Calculated properties

gaseous MoCl4(NEt2) (name: tetrachloro(diethylamido)molybdenum) was studied in G0W0@ωB97X-D3(BJ)//ωB97X-D3(BJ) (remark: not checked against measurements), where its vertical ionization energy from occupied level 19 (counted from the HOMO, degenerate levels as one) equals 14.6 eV, its vertical ionization energy from occupied level 20 (counted from the HOMO, degenerate levels as one) equals 15.7 eV, its vertical ionization energy from occupied level 21 (counted from the HOMO, degenerate levels as one) equals 15.8 eV, its vertical ionization energy from occupied level 22 (counted from the HOMO, degenerate levels as one) equals 17.5 eV, its vertical ionization energy from occupied level 23 (counted from the HOMO, degenerate levels as one) equals 17.9 eV and its vertical ionization energy from occupied level 24 (counted from the HOMO, degenerate levels as one) equals 20.1 eV.

Within RPBE//rev-vdW-DF2, the RuF5* → RuF4* + F* step on CsCl-type RuSi(110) with Ru/Si termination and 16.5 Ru atoms nm⁻² of precoverage (slab cell with a surface area of 0.97 nm²) is found to have an energy of the activated complex relative to the reactant in the gas phase of -3.56 eV.